First-principles data

We ran DFT (PBE) on In3As2Sb (Pm) and found that its volume is 31.8 Å³ per atom.
When ZrTiSi2O8 (P3) is calculated with MACE-MPA-0 (machine-learned potential), the volume is 19.9 Å³ per atom.